Task: estimate the r2SCAN result for Ce2O6Pa (Immm, #71).
Answer: minimum protactinium–oxygen bond distance d_min 2.27 angstrom and minimum cerium–oxygen bond distance d_min 2.40 angstrom

Task: estimate the r2SCAN result for Pt2Sc2Zn (P4/mbm, #127).
Answer: intraband plasma frequency 4.37 eV, square root of the mean-square Fermi velocity 4.37 ×10⁵ m/s, ρ_0 × λ 12.9 ×10⁻¹⁶ Ω m², lowest Drude plasma frequency 3.59 eV, maximum plasma frequency 4.71 eV and product of bulk resistivity and mean free path (ρ_0λ) along the optimal axis 11.8 ×10⁻¹⁶ Ω m²

Task: estimate the r2SCAN result for Sc4Zn2In5 (P2/m).
Answer: fractional change in magnetic moment per fractional change in volume -6.84 and bulk modulus B 70.1 GPa

Task: estimate the r2SCAN result for CaLa2Sc (P4/mmm, #123).
Answer: average Bader charge of La 0.07 e and average Bader charge of Sc -0.79 e

Q: What does r2SCAN give for Mg7Sn (I4/mmm, #139)?
A: The V_zz at the Sn nucleus is 3.55 ×10²¹ V/m² and the quadrupole asymmetry parameter for tin is 0.00.

Task: estimate the r²SCAN+rVV10 result for BaFGaSb (P4/nmm, #129).
Answer: Sb 5s orbital occupancy per atom 1.6, occupied Sb 5s band center relative to the Fermi level -9.79 eV, Sb 5p orbital occupancy per atom 3.7, occupied Sb 5p band center relative to the Fermi level -3.38 eV, F 2p orbital occupancy per atom 5.7 and occupied F 2p band center relative to the Fermi level -6.64 eV

Q: What does r2SCAN give for Ag3AuMg4 (R-3m, #166)?
A: The minimum magnesium–gold bond distance d_min is 2.81 angstrom and the minimum magnesium–silver bond distance d_min is 2.82 angstrom.

Task: estimate the r2SCAN result for BaLaPd4 (F-43m, #216).
Answer: E_form -0.7 eV per atom

Q: What does r2SCAN give for MgRuSi (I4mm, #107)?
A: The V/N is 15 Å³/atom.

Task: estimate the r2SCAN result for the 189Os Mössbauer parameters of OsRhSc2 (Fm-3m, #225).
Answer: isomer shift δ at the Os site referred to the iridium-189 source -0.96 mm/s and Os quadrupole interaction eQV_zz 0.00 mm/s

Task: estimate the r²SCAN+rVV10 result for C7H5KOS (C2/c, #15).
Answer: V/N 12 Å³/atom

Q: What does r2SCAN give for CuSb2 (Pnnm, #58)?
A: The stiffness coefficient c11 is 95.2 GPa, the stiffness coefficient c12 is 68.7 GPa, the stiffness coefficient c13 is 61.7 GPa, the stiffness coefficient c22 is 134 GPa, the stiffness coefficient c23 is 36.2 GPa and the stiffness coefficient c33 is 111 GPa.